compound, case, theory, remark, "overall activation energy (maximum energy increase from any state to any later state, including desorption) [eV]"
α-cristobalite SiO₂(101) with a single-silanol surface concentration of 4.9 × 10¹⁴ cm⁻², "reaction O-In(NMe2)2* + NH3 → O-In(NH2)(NMe2)* + HNMe2 (co-reactant's ligand exchange; following O-H* + In(NMe2)3 → O-In(NMe2)2* + HNMe2; the grafted In is bonded to one O and one OH of the surface), A_cell = 1.63 nm²", HSE06-D3(BJ)//r2SCAN+rVV10, "r2SCAN+rVV10 missed its lab check on barriers; a barrierless path may exist; a higher saddle may lie on the way; a lower path may exist; the path ends above the lowest product, and the step's own rise may be far lower; the saddle covers only a later part of the step; the starting surface has a lower form", 1.42